DFT results

compound; space group; theory; remark; enthalpy of mixing ΔH_mix from the Fm-3m end members NbRu2Li and NbRu2In [meV atom⁻¹]
Nb2Ru4LiIn; P4/mmm, #123; revTPSS; doubtful: it includes the strain energy of another functional's geometry; 31.91